interstitial hydrogen near the interface between amorphous Al2O3 and bixbyite In2O3(001), 7.3 Å into the bixbyite In2O3 from interface 1, bonded to 1 O at charge +1, bonded to 2 In at charge -1 by hybrid DFT (HSE06) (remark: one site in one model; this method missed its lab check) → isotropic part of the 1H hyperfine tensor at the atom with the largest spin, charge state 0 1228.0 MHz